Computed values

Q: What does revTPSS give for rhombohedral BiLi2PO6 [R3, rhombohedral]?
A: The calculated energy gap is 1.62 eV.